Calculated properties

At the r2SCAN meta-GGA level, Pd5SnP (space group P4/mmm) shows a ħω_p,a of 4.5 eV and a c-axis plasma frequency of 4.9 eV.
According to r2SCAN meta-GGA, tetragonal SrZn₂WN₄ (space group No. 121) (at 600 K) has a lattice heat conductivity of 3.5 W/mK, a phonon thermal conductivity of the isotopically pure crystal of 3.5 W/mK, a lattice thermal conductivity at a grain size of 100 nm of 2.8 W/mK, a thermal diffusivity of the lattice of 1.2 mm²/s, a C_V/V of 2.83 MJ/(m³ K) and a heat-capacity-weighted anharmonic linewidth-to-frequency ratio in percent of 6.0.
According to r2SCAN meta-GGA, rhombohedral WTeO₆ (space group No. 148) (remark: without LO-TO splitting) has a highest Γ-point phonon frequency of 974 cm-1.
According to r2SCAN + SOC, negative charge carriers (e⁻) in triclinic BaAg₂GeTe₃S (space group No. 1) (remark: The undoped crystal's own electrons and holes change the coefficient by 10 μV/K or more up to 10¹⁹ per cm³ at 600 K and up to 10¹⁹ at 900 K, and the second set's often at heavier doping and lower temperature too. Those values hang on the gap, and on giving electrons and holes the same relaxation time. r2SCAN usually makes a gap too narrow. HSE06 gives these bands a gap of 0.65 eV) has a Seebeck coefficient at 600 K and a carrier concentration of 1e+18 cm⁻³ of -94 μV K⁻¹, a Seebeck coefficient at 600 K and a carrier concentration of 1e+19 cm⁻³ of -255 μV K⁻¹, a Seebeck coefficient at 600 K and a carrier concentration of 1e+20 cm⁻³ of -120 μV K⁻¹ and a Seebeck coefficient at 600 K and a carrier concentration of 1e+21 cm⁻³ of -55 μV K⁻¹.
According to r2SCAN + SOC, HgCdSe2 (space group Pmn21) (remark: The undoped crystal's own electrons and holes change the coefficient by 10 μV/K or more up to 10¹⁸ per cm³ at 300 K, up to 10¹⁹ at 600 K and up to 10²⁰ at 900 K, and the second set's often at heavier doping and lower temperature too. Those values, of which some even have their sign reversed, hang on the gap, and on giving electrons and holes the same relaxation time. r2SCAN usually makes a gap too narrow. HSE06 gives these bands a gap of 0.56 eV) has an intrinsic Seebeck coefficient along the c axis at 300 K of -188 μV K⁻¹, an intrinsic Seebeck coefficient along the c axis at 600 K of -128 μV K⁻¹ and an intrinsic Seebeck coefficient along the c axis at 900 K of -109 μV K⁻¹.
At the r2SCAN meta-GGA level, trigonal AgZnAlF₆ (space group No. 163) (at 300 K) shows a lattice heat conductivity of 1.7 W/mK, a phonon thermal conductivity of the isotopically pure crystal of 1.7 W/mK, a lattice thermal conductivity at a grain size of 100 nm of 1.5 W/mK, a thermal diffusivity of the lattice of 0.64 mm²/s, a C_V/V of 2.61 MJ/(m³ K) and a heat-capacity-weighted anharmonic linewidth-to-frequency ratio in percent of 4.2.
At the r2SCAN meta-GGA level, triclinic CuAu₂PS₄ (space group No. 1) shows a maximum phonon frequency of 525 cm-1, a highest zone-center longitudinal optical phonon frequency of 522 cm-1, an average phonon frequency of 210 cm-1, a Debye temp. (from avg. phonon frequency) of 404 K, a widest phononic band gap of 74 cm-1 and a ZPVE of 39.1 meV atom⁻¹.
According to r2SCAN meta-GGA, NiPt3 (space group P4/mmm) has a one-dimensional rms displacement of Ni atoms at 298 K of 0.071 Å and a one-dimensional rms displacement of Pt atoms at 298 K of 0.065 Å.
At the r2SCAN meta-GGA level, tetragonal AgAlGeO₄ (space group No. 82) (remark: signs depend on the cell's orientation) shows a linear EO (Pockels) coefficient r13 of 2.48 pm/V, a linear EO (Pockels) coefficient r51 of 1.25 pm/V, a linear EO (Pockels) coefficient r63 of -0.42 pm/V and a linear EO (Pockels) coefficient r41 of -0.41 pm/V.
At the r2SCAN+U and HSE06 level, Fe-1212 (Sr₂YCu₂FeO₇) (space group No. 46) shows an elastic constant C44 of 69.0 GPa, an elastic constant C55 of 51.0 GPa and an elastic constant C66 of 53.1 GPa.
At the r2SCAN+U and HSE06 level, monoclinic Ca₂MnNb₂O₈ (space group No. 15) shows a strongest infrared line wavenumber of 454 cm-1, an intensity of the strongest infrared line of 1993 km/mol, a sum of infrared (IR) band intensities of 12953 km/mol and a highest polar longitudinal optical phonon frequency of 825 cm-1.
At the r2SCAN meta-GGA level, hexagonal PdAu₁₅ (space group No. 187) shows a first-neighbor distance r(Au–Au) of 2.85 Å and a shortest Pd–Au bond length of 2.86 Å.
At the r2SCAN meta-GGA level, monoclinic La₂ScAlS₆ (space group No. 14) (at 600 K) shows a median mean free path Λ of thermal energy carriers of 12 nm, a median v_g of heat-carrying phonons of 2.6 km s⁻¹ and a median phonon scattering time for heat-carrying modes of 4.4 ps.
According to r2SCAN meta-GGA, rhombohedral Cu₄SnP₁₀ (space group No. 160) (at 300 K) has a κ_ph ∥ a of 2.4 W/mK, a κ_lat (b axis) of 2.4 W/mK and a lattice thermal conductivity along the c axis of 2.9 W/mK.
At the r2SCAN meta-GGA level, tetragonal Ca₄AsPO (space group No. 107) shows a vibrational Helmholtz energy A_vib at 50 K of 37 meV atom⁻¹, a vibrational Helmholtz energy A_vib at 100 K of 34 meV atom⁻¹, a vibrational Helmholtz energy A_vib at 200 K of 18 meV atom⁻¹, a vibrational Helmholtz energy A_vib at 298 K of -9 meV atom⁻¹, a vibrational Helmholtz energy A_vib at 600 K of -133 meV atom⁻¹ and a vibrational Helmholtz energy A_vib at 1000 K of -355 meV atom⁻¹.
According to r2SCAN meta-GGA, β-Li₂TiO₃ (space group No. 15) has an average Li vibrational frequency ω_av of 346 cm-1, an average Ti vibrational frequency ω_av of 303 cm-1 and an average O vibrational frequency ω_av of 442 cm-1.